DFT results

* aqueous [Cu(C2H7NO)(OH)], linear, singlet, ligand bound by 1 amine N, protonated at alcohol O; ligand, in any protonation state: ethanolamine: ωB97M-V/SMD//B3LYP-D4 with 12 explicit outer waters total IAO charge of the explicit outer hydration shell -0.19 e